DFT results

- AlAsS4 (I-4): PET-MAD-S 1.6+D3(BJ) (machine-learned potential) directionally averaged lattice thermal conductivity κL at room temperature 6.708 W/(m·K), lattice thermal conductivity perpendicular to the c axis at room temperature 5.775 W/(m·K), c-axis lattice thermal conductivity at room temperature 8.575 W/(m·K), average lattice thermal conductivity of the isotopically pure crystal at room temperature 6.753 W/(m·K)
- Al3PSb2 (P3m1), -0.8% [0001] uniaxial strain: PET-OMAD-S (machine-learned potential) directionally averaged lattice thermal conductivity κL at room temperature 18.11 W/(m·K), lattice thermal conductivity perpendicular to the c axis at room temperature 20.15 W/(m·K), c-axis lattice thermal conductivity at room temperature 14.01 W/(m·K), average lattice thermal conductivity of the isotopically pure crystal at room temperature 18.33 W/(m·K)
- CaCdF4 (P4/mmm): PET-OMAD-S (machine-learned potential) directionally averaged lattice thermal conductivity κL at room temperature 3.570 W/(m·K), lattice thermal conductivity perpendicular to the c axis at room temperature 3.716 W/(m·K), c-axis lattice thermal conductivity at room temperature 3.277 W/(m·K), average lattice thermal conductivity of the isotopically pure crystal at room temperature 3.579 W/(m·K)
- B3N2P (I-4m2), at 5 GPa: PET-OMat-S (machine-learned potential) directionally averaged lattice thermal conductivity κL at room temperature 184.7 W/(m·K), lattice thermal conductivity perpendicular to the c axis at room temperature 214.9 W/(m·K), average lattice thermal conductivity of the isotopically pure crystal at room temperature 203.9 W/(m·K)
- ilmenite-type zinc metatitanate: PET-MAD-S 1.6 (machine-learned potential) directionally averaged lattice thermal conductivity κL at room temperature 5.581 W/(m·K), lattice thermal conductivity perpendicular to the c axis at room temperature 5.682 W/(m·K), c-axis lattice thermal conductivity at room temperature 5.379 W/(m·K), average lattice thermal conductivity of the isotopically pure crystal at room temperature 5.632 W/(m·K)
- Al2InN3 (Imm2), +3.6% isotropic strain within the (001) plane: PET-MAD-S 1.6 (machine-learned potential) directionally averaged lattice thermal conductivity κL at room temperature 63.63 W/(m·K), average lattice thermal conductivity of the isotopically pure crystal at room temperature 63.89 W/(m·K)
- wurtzite-derived Mg2PN3, +2% isotropic strain within the (100) plane: PET-OMat-S (machine-learned potential) directionally averaged lattice thermal conductivity κL at room temperature 20.99 W/(m·K), average lattice thermal conductivity of the isotopically pure crystal at room temperature 21.50 W/(m·K)
- AlIn3Sb4 (P-43m): PET-OMat-S+D3(BJ) (machine-learned potential) directionally averaged lattice thermal conductivity κL at room temperature 9.137 W/(m·K), average lattice thermal conductivity of the isotopically pure crystal at room temperature 9.184 W/(m·K)
- Ga4N2PAs (P-42m): PET-MAD-S 1.6 (machine-learned potential) directionally averaged lattice thermal conductivity κL at room temperature 26.46 W/(m·K), lattice thermal conductivity perpendicular to the c axis at room temperature 26.08 W/(m·K), c-axis lattice thermal conductivity at room temperature 27.23 W/(m·K), average lattice thermal conductivity of the isotopically pure crystal at room temperature 26.95 W/(m·K)
- Mg2NCl (magnesium nitride chloride) (R-3m): PET-OMat-S+D3(BJ) (machine-learned potential) directionally averaged lattice thermal conductivity κL at room temperature 11.03 W/(m·K), lattice thermal conductivity perpendicular to the c axis at room temperature 13.73 W/(m·K), c-axis lattice thermal conductivity at room temperature 5.619 W/(m·K), average lattice thermal conductivity of the isotopically pure crystal at room temperature 11.63 W/(m·K)
- SnSi2 (I-4m2): PET-OMAD-S (machine-learned potential) directionally averaged lattice thermal conductivity κL at room temperature 28.82 W/(m·K), lattice thermal conductivity perpendicular to the c axis at room temperature 32.94 W/(m·K), average lattice thermal conductivity of the isotopically pure crystal at room temperature 31.45 W/(m·K)
- SnSiO4 (Cmmm), -1% [001] uniaxial strain: PET-OMat-S (machine-learned potential) directionally averaged lattice thermal conductivity κL at room temperature 27.59 W/(m·K), average lattice thermal conductivity of the isotopically pure crystal at room temperature 28.68 W/(m·K)
- α-platinum dioxide (P63mc), -2% isotropic strain within the (0001) plane: PET-OMat-S+D3(BJ) (machine-learned potential) directionally averaged lattice thermal conductivity κL at room temperature 329.1 W/(m·K), lattice thermal conductivity perpendicular to the c axis at room temperature 492.5 W/(m·K), c-axis lattice thermal conductivity at room temperature 2.335 W/(m·K), average lattice thermal conductivity of the isotopically pure crystal at room temperature 358.0 W/(m·K)
- zircon-type lanthanum vanadate: r2SCAN directionally averaged lattice thermal conductivity κL at room temperature 8.063 W/(m·K), lattice thermal conductivity perpendicular to the c axis at room temperature 7.133 W/(m·K), c-axis lattice thermal conductivity at room temperature 9.924 W/(m·K), average lattice thermal conductivity of the isotopically pure crystal at room temperature 8.070 W/(m·K)
- zinc-blende GaSb (F-43m): r2SCAN directionally averaged lattice thermal conductivity κL at room temperature 37.84 W/(m·K), average lattice thermal conductivity of the isotopically pure crystal at room temperature 38.83 W/(m·K); vs lab value: thermal conductivity = 0.33 W/(cm K) (cubic, 300 K)
- ScInN2 (I41/amd), at 7.5 GPa: PET-MAD-S 1.6 (machine-learned potential) directionally averaged lattice thermal conductivity κL at room temperature 20.10 W/(m·K), lattice thermal conductivity perpendicular to the c axis at room temperature 20.58 W/(m·K), c-axis lattice thermal conductivity at room temperature 19.14 W/(m·K), average lattice thermal conductivity of the isotopically pure crystal at room temperature 20.12 W/(m·K)
- Mg4CdZnO6 (P-3m1), -2.4% uniaxial strain along [0001]: PET-OMat-S (machine-learned potential) directionally averaged lattice thermal conductivity κL at room temperature 7.753 W/(m·K), lattice thermal conductivity perpendicular to the c axis at room temperature 8.453 W/(m·K), c-axis lattice thermal conductivity at room temperature 6.354 W/(m·K), average lattice thermal conductivity of the isotopically pure crystal at room temperature 7.935 W/(m·K)
- AlIn2P2As (I-4m2), at 2 GPa: PET-OMAD-S (machine-learned potential) directionally averaged lattice thermal conductivity κL at room temperature 16.14 W/(m·K), lattice thermal conductivity perpendicular to the c axis at room temperature 18.62 W/(m·K), average lattice thermal conductivity of the isotopically pure crystal at room temperature 16.17 W/(m·K)
- InVO4 (Cmcm): r2SCAN directionally averaged lattice thermal conductivity κL at room temperature 11.92 W/(m·K), average lattice thermal conductivity of the isotopically pure crystal at room temperature 11.94 W/(m·K)
- AlYN2 (P3m1), -1.5% isotropic strain within the (10-10) plane: PET-OMAD-S (machine-learned potential) directionally averaged lattice thermal conductivity κL at room temperature 19.80 W/(m·K), lattice thermal conductivity perpendicular to the c axis at room temperature 21.08 W/(m·K), c-axis lattice thermal conductivity at room temperature 17.25 W/(m·K), average lattice thermal conductivity of the isotopically pure crystal at room temperature 19.81 W/(m·K)
- ZnMg5O6 (P4/mmm): r2SCAN directionally averaged lattice thermal conductivity κL at room temperature 22.46 W/(m·K), lattice thermal conductivity perpendicular to the c axis at room temperature 25.92 W/(m·K), c-axis lattice thermal conductivity at room temperature 15.55 W/(m·K), average lattice thermal conductivity of the isotopically pure crystal at room temperature 23.60 W/(m·K)
- InAl2BP4 (Amm2): PET-MAD-S 1.6 (machine-learned potential) directionally averaged lattice thermal conductivity κL at room temperature 17.28 W/(m·K), average lattice thermal conductivity of the isotopically pure crystal at room temperature 17.36 W/(m·K)
- Ta2O5 (tantala) (Pmmn), +1.6% isotropic strain within the (100) plane: r2SCAN directionally averaged lattice thermal conductivity κL at room temperature 13.14 W/(m·K), average lattice thermal conductivity of the isotopically pure crystal at room temperature 13.15 W/(m·K); vs lab value: Ta2O5 (phase not stated): thermal conductivity = 0.12 W/(m K) (cross-plane, 0.5-2.0 um sputtered film on silicon)
- zinc-blende SnGe: PBEsol directionally averaged lattice thermal conductivity κL at room temperature 32.37 W/(m·K), average lattice thermal conductivity of the isotopically pure crystal at room temperature 34.99 W/(m·K)